Computed values

compound & space group & expt. & method & remark & formation energy [eV per atom] \\
\hline
Mo$_2$Ta$_4$C$_5$ & C2 & - & SOGGA & doubtful: it includes the strain energy of another functional's geometry & -0.49 \\
RuCuAg$_2$Co$_2$ & C2/m & - & GGA-PBEsol & - & 0.43 \\
InZnSc & P6$_3$mc & - & BEEF-vdW & doubtful: it includes the strain energy of another functional's geometry & -0.33 \\
GaRu$_4$Ti$_5$ & P4/mmm & - & DFT-LDA & doubtful: it includes the strain energy of another functional's geometry & -0.70 \\
Al$_3$PtCo$_2$ & P4/mmm & - & HSE & doubtful: it includes the strain energy of another functional's geometry & -0.65 \\
SnPbZn$_2$Rb$_4$ & Amm2 & - & MACE-MPA-0 (machine-learned potential) & - & -0.11 \\
Zn$_2$Si$_2$P$_3$Sb & C2 & - & PET-OMat-S (machine-learned potential) & - & -0.19 \\
InZnPt & F$\bar{4}$3m & - & r²SCAN & - & -0.48 \\
Al$_2$AuMg$_8$ & Immm & - & HSE & doubtful: it includes the strain energy of another functional's geometry & -0.12 \\
MgCaSbI & R$\bar{3}$m & - & r2SCAN+D3(BJ) & - & -1.34 \\
AgAu$_5$Pd$_6$ & P2/m & - & GGA-PBEsol & - & -0.08 \\
Au3Cu & P63/mmc & Au3Cu (phase not stated): formation enthalpy -16.1 kJ/mol (298 K) & WC & - & 0.00 \\
Pd$_4$Y$_3$Sr & Cm & - & GGA-PBEsol & doubtful: it relaxed to a cell whose proportions differ from the given one's by over 8% & -0.76 \\
CdI2-type HfSe$_2$ & - & - & rev-vdW-DF2 & - & -1.35 \\
Ag$_3$PTe$_2$S$_2$ & Pc & - & r²SCAN & - & -0.12 \\
MoNbTaS$_5$Se & P1 & - & HSE06+D3(BJ) & - & -1.14 \\
Zn2Al3MnS8 & R-3m & - & GGA-PBEsol & - & -0.96 \\
BiKTe$_2$ & R$\bar{3}$m & - & MACE-MPA-0 (machine-learned potential) & - & -0.65 \\
Li4SiGeS6 & Cm & - & r²SCAN & - & -1.12 \\
Zn$_2$HgS$_2$Te & Imm2 & - & r²SCAN & - & -0.60 \\
Co$_4$LaCaP$_4$ & P4/mmm & - & HSE & doubtful: it includes the strain energy of another functional's geometry & -0.84 \\
Cu$_3$AgRhNi & I4/mmm & - & r²SCAN & - & 0.12 \\
InSc$_2$S & R3m & - & rev-vdW-DF2 & doubtful: it includes the strain energy of another functional's geometry & -1.24 \\
Sn2Si3 & I-4m2 & - & HSE & - & 0.16 \\